Calculations on the reaction O-H* + Ge2H6 → O-GeH2(GeH3)* + H2 on amorphous SiO2 with 4.1 OH per nm² (1.45 nm² cell, gas at 10 Pa) with transition-state theory on optB88-vdW//r2SCAN+rVV10 (remark: not checked against measurements; one patch of a glass that a learned potential made; the slab has a lower form) yield a log10 of the rate constant of desorption of the gaseous product in s⁻¹ (250 °C) of 12.5.

With transition-state theory on r2SCAN+rVV10, we obtain for the reaction CH3S* + H2 → MeSH + H* at a full inhibitor layer of methanethiol (bound by MeSH + OH* → CH3S* + H2O; 4.5 per nm²) on amorphous Al2O3 with 7.2 OH per nm² (1.11 nm² cell, gas at 10 Pa) (remark: this method missed its lab check on layers' densities and losses; one patch of a glass that a learned potential made; the slab has a lower form) a log10 of the rate constant of desorption of the gaseous product in s⁻¹ (250 °C) of 10.7 and a log10 of the reaction probability per collision (250 °C) of -17.0.

With transition-state theory on rev-vdW-DF2//r2SCAN+rVV10, we obtain for the reaction N-H* + Si2H6 → N-SiH2(SiH3)* + H2 on amorphous Si3N4 with 4.3 NH2 and 4.3 NH per nm² (1.16 nm² cell, gas at 10 Pa) (remark: not checked against measurements; its edge-sharing tetrahedra may be unusually reactive; one patch of a glass that a learned potential made; the slab has a lower form) a log10 of the rate constant of desorption of the gaseous product in s⁻¹ (250 °C) of 12.9.

Calculations on the reaction [C4H9S]* + MoCl5 → Cl* + [C4H9S]MoCl4 at a full inhibitor layer of butanethiol (bound by BuSH + OH* → C4H9S* + H2O; 3.3 per nm²) on amorphous HfO2 with 6.7 OH per nm² (1.19 nm² cell, gas at 10 Pa) with transition-state theory on HSE06-D3(BJ)//r2SCAN+rVV10 (remark: not checked against measurements; in the adsorbed product the ligand only bridges to the surface; one patch of a glass that a learned potential made; the separated products may be too high; with estimated vibrations) yield a log10 of the rate constant of desorption of the gaseous product in s⁻¹ (400 °C) of 13.0.